Computed values

RuCuAl4 (space group P4/nmm), (100) surface, 4.1 Å film
functional: GGA-PBE
average distance from each atom to its closest neighbor: 2.441 Å
extent of the slab's atomic coordinates along the surface normal: 2.184 Å
minimum interatomic distance: 2.393 Å

antifluorite Na2S(111), 11.3 Å film
functional: r²SCAN
average distance from each atom to its closest neighbor: 2.807 Å
extent of the slab's atomic coordinates along the surface normal: 9.262 Å
minimum interatomic distance: 2.791 Å

TiPtSi(001) (space group Pnma), 7.3 Å film
functional: GGA-PBEsol
average distance from each atom to its closest neighbor: 2.469 Å
extent of the slab's atomic coordinates along the surface normal: 5.802 Å
minimum interatomic distance: 2.363 Å

Pd2InSb (space group Pmma), (100) surface, 10.5 Å film
functional: GGA-PBE
average distance from each atom to its closest neighbor: 2.709 Å
extent of the slab's atomic coordinates along the surface normal: 8.129 Å
minimum interatomic distance: 2.640 Å

In2S3(10-11) (space group R-3c), 8.2 Å film
functional: GGA-PBE
average distance from each atom to its closest neighbor: 2.567 Å
extent of the slab's atomic coordinates along the surface normal: 5.992 Å
minimum interatomic distance: 2.538 Å

ScCuTe2(11-20) (space group P3m1), 6.4 Å film
functional: r²SCAN
average distance from each atom to its closest neighbor: 2.635 Å
extent of the slab's atomic coordinates along the surface normal: 4.567 Å
minimum interatomic distance: 2.545 Å

monoclinic InSe (space group C2/m), free-standing 2D crystal, 2 layers
functional: PBE+D3(BJ)
average distance from each atom to its closest neighbor: 2.684 Å
distance between the outermost atomic planes: 7.915 Å
mean interlayer distance: 4.613 Å

Cu2NI(100) (space group C2), 4.7 Å film
functional: GGA-PBEsol
average distance from each atom to its closest neighbor: 1.925 Å
extent of the slab's atomic coordinates along the surface normal: 4.745 Å
minimum interatomic distance: 1.761 Å

Ba4In2S5Te2(100) (space group P4/mbm), 4.2 Å film
functional: GGA-PBE
average distance from each atom to its closest neighbor: 2.753 Å
extent of the slab's atomic coordinates along the surface normal: 2.714 Å
minimum interatomic distance: 2.459 Å

AuIn(110) (space group P4/mmm), 13.0 Å film
functional: GGA-PBEsol
average distance from each atom to its closest neighbor: 2.922 Å
extent of the slab's atomic coordinates along the surface normal: 10.49 Å
minimum interatomic distance: 2.922 Å

zinc-blende GaN(110) (space group F-43m), 6.4 Å film
functional: GGA-PBEsol
average distance from each atom to its closest neighbor: 1.887 Å
extent of the slab's atomic coordinates along the surface normal: 4.845 Å
minimum interatomic distance: 1.846 Å

gamma-TiAl(110), 9.9 Å film
functional: GGA-PBEsol
average distance from each atom to its closest neighbor: 2.763 Å
extent of the slab's atomic coordinates along the surface normal: 7.844 Å
minimum interatomic distance: 2.751 Å